Calculated properties

Calculations on the vapor-phase ligand metathesis of RuOF4 with SiH(CH3)3 giving RuH(O)F3 and SiF(CH3)3 with CCSD(T)//ωB97X-D3(BJ) (remark: not checked against measurements; a species has a lower, rearranged form) yield a Δ_rH(298 K) of -197.6 kJ mol⁻¹.